Calculated properties

Formula, System, Functional, Average surface stress (f_xx + f_yy)/2 (positive in tension) [N/m]
(0 1 1)-oriented MnP-type ruthenium monophosphide surface, "outermost layer P, subsurface Ru", r²SCAN, 0.0